Crystal; Symmetry; Case; Functional; Result
GeAs; R-3m; (0001) surface; r2SCAN; surface formation energy 0.14 J m-2
NaY₂Al₇C₇; P6̄m2; -; r2SCAN; formation energy -0.34 eV per atom
Nd₂LuPt₂; R3̄; -; r2SCAN; "D_calc 11.25 g/cm³; decomposition energy ΔEd (compound minus competing phases) 17 meV per atom; N(EF) 0.85 per eV per atom"
Tc₅Ge₂As₅; P4̄n2; -; r²SCAN+rVV10; "shear elastic modulus 98 GPa; Young's modulus 249 GPa"